{"formula": "bare Ru(0001)", "case": "reaction [CH3O3S]* + HfCp(NMe2)3 → NMe2* + [CH3O3S]Hf(C5H5)(NMe2)2* (HfCp(NMe2)3 = (cyclopentadienyl)tris(dimethylamido)hafnium) at a full inhibitor layer of methanesulfonic acid (bound by MeSO3H → CH3SO3* + ½ H2; 5.7 per nm²), 1.57 nm² cell, gas at 10 Pa", "xc": "transition-state theory on optB88-vdW//r2SCAN+rVV10", "remark": "not checked against measurements; from a constrained structure, not a true saddle; its electronic state is in doubt; the final products' energy is unknown; with estimated vibrations", "log10(r_net / s⁻¹) per site at 150 °C, competing reactions neglected": -70.9, "log10(r_net / s⁻¹) per site at 250 °C, competing reactions neglected": -58.7, "log10(r_net / s⁻¹) per site at 350 °C, competing reactions neglected": -50.3}
{"formula": "non-crystalline HfO2 with 6.7 surface OH groups per square nanometer", "case": "reaction O-H* + MoCl5 → O-MoCl4* + HCl at a full inhibitor layer of acetic acid (bound by AcOH + OH* → C2H3O2* + H2O; 6.7 per nm²), less one molecule per cell,, 10 Pa gas pressure, 1.19 nm² cell", "xc": "transition-state theory on optB88-vdW//r2SCAN+rVV10", "remark": "not checked against measurements; a surface atom is drawn up, over an unknown barrier; from a constrained structure, not a true saddle; one patch of a glass that a learned potential made; other bonds change too; with estimated vibrations", "log10(r_net / s⁻¹) per site at 250 °C, competing reactions neglected": -16.7, "log10(r_net / s⁻¹) per site at 400 °C, competing reactions neglected": -13.4, "log10(r_net / s⁻¹) per site at 550 °C, competing reactions neglected": -11.3}
{"formula": "amorphous SiO2 with 4.1 OH per nm²", "case": "reaction O-H* + GaMe3 → O-GaMe2* + CH4 (GaMe3 = trimethylgallium), 1.45 nm² cell, gas at 10 Pa", "xc": "transition-state theory on r2SCAN+rVV10", "remark": "this method missed its lab check on sticking probabilities; one patch of a glass that a learned potential made; the slab has a lower form", "log10(r_net / s⁻¹) per site at 150 °C, competing reactions neglected": 4.0, "log10(r_net / s⁻¹) per site at 250 °C, competing reactions neglected": 3.2, "log10(r_net / s⁻¹) per site at 350 °C, competing reactions neglected": 2.5, "log10(r_net / s⁻¹) per site at 450 °C, competing reactions neglected": 2.1}
{"formula": "β-phase Si3N4(0001) covered by 6.0 OH and 6.0 NH per nm²", "case": "reaction O-[C3H9Si]* + HfCl4 → O-HfCl3* + [C3H9Si]Cl at a full inhibitor layer of (dimethylamino)trimethylsilane (bound by SiMe3(NMe2) + H* → SiC3H9* + C2H7N; 2.0 per nm²), 10 Pa gas pressure, 1.50 nm² cell", "xc": "transition-state theory on HSE06-D3(BJ)//r2SCAN+rVV10", "remark": "not checked against measurements; the slab has a lower form; with estimated vibrations", "log10(r_net / s⁻¹) per site at 150 °C, competing reactions neglected": -17.5, "log10(r_net / s⁻¹) per site at 250 °C, competing reactions neglected": -14.4, "log10(r_net / s⁻¹) per site at 350 °C, competing reactions neglected": -12.2}
{"formula": "amorphous Al2O3 with 7.2 OH per nm²", "case": "reaction [C2H3O2]* + MoO2Cl2 → Cl* + [C2H3O2]MoO2Cl* at a full inhibitor layer of acetic acid (bound by AcOH + OH* → C2H3O2* + H2O; 5.4 per nm²), less one molecule per cell,, 1.11 nm² cell, gas at 10 Pa", "xc": "transition-state theory on ωB97M-V//r2SCAN+rVV10", "remark": "not checked against measurements; one patch of a glass that a learned potential made; the product can fall back, so it assumes a further step that takes 1 s; the reference layer relaxed to a lower form; the slab has a lower form; with estimated vibrations", "log10(r_net / s⁻¹) per site at 250 °C, competing reactions neglected": -11.2, "log10(r_net / s⁻¹) per site at 400 °C, competing reactions neglected": -11.8, "log10(r_net / s⁻¹) per site at 550 °C, competing reactions neglected": -12.2}
{"formula": "clean Cu(111) surface", "case": "reaction HfCpCl3 → HfCl3* + C5H5* (HfCpCl3 = trichloro(cyclopentadienyl)hafnium) at a full inhibitor layer of aniline (bound by aniline → C6H6N* + ½ H2; 5.4 per nm²), less one molecule per cell,, 10 Pa gas pressure, 1.48 nm² cell", "xc": "transition-state theory on r2SCAN+rVV10", "remark": "not checked against measurements; the product can fall back, so it assumes a further step that takes 1 s; the top may be a constrained point on the way into the layer; with estimated vibrations", "log10(r_net / s⁻¹) per site at 150 °C, competing reactions neglected": -32.1, "log10(r_net / s⁻¹) per site at 250 °C, competing reactions neglected": -28.6, "log10(r_net / s⁻¹) per site at 350 °C, competing reactions neglected": -26.2}
{"formula": "amorphous TiO2 with 4.1 OH per nm²", "case": "reaction O-[C5H13O2Si]* + MoO2Cl2 → O-MoOCl2(O[C5H13O2Si])* at a full inhibitor layer of trimethoxy(propyl)silane (bound by Si(nPr)(OMe)3 + H* → SiC5H13O2* + CH4O; 2.0 per nm²), less one molecule per cell,, 1.46 nm² cell, gas at 10 Pa", "xc": "transition-state theory on HSE06-D3(BJ)//r2SCAN+rVV10", "remark": "not checked against measurements; from a constrained structure, not a true saddle; one patch of a glass that a learned potential made; other bonds change too; the product can fall back, so it assumes a further step that takes 1 s; with estimated vibrations", "log10(r_net / s⁻¹) per site at 250 °C, competing reactions neglected": -6.1, "log10(r_net / s⁻¹) per site at 400 °C, competing reactions neglected": -7.1, "log10(r_net / s⁻¹) per site at 550 °C, competing reactions neglected": -8.3}
{"formula": "clean Mo(110) surface", "case": "reaction Ru(EtCp)2 → Ru(EtCp)* + EtCp* (Ru(EtCp)2 = bis(ethylcyclopentadienyl)ruthenium) at a full inhibitor layer of butylphosphonic acid (bound by BuPO3H2 → PC4H10O3* + ½ H2; 5.9 per nm²), less one molecule per cell,, 10 Pa gas pressure, 1.54 nm² cell", "xc": "transition-state theory on rev-vdW-DF2//r2SCAN+rVV10", "remark": "not checked against measurements; a surface atom is drawn up, over an unknown barrier; from a constrained structure, not a true saddle; its electronic state is in doubt; the final products' energy is unknown; the reference layer relaxed to a lower form; with estimated vibrations", "log10(r_net / s⁻¹) per site at 150 °C, competing reactions neglected": -100.5, "log10(r_net / s⁻¹) per site at 250 °C, competing reactions neglected": -81.6, "log10(r_net / s⁻¹) per site at 350 °C, competing reactions neglected": -68.7}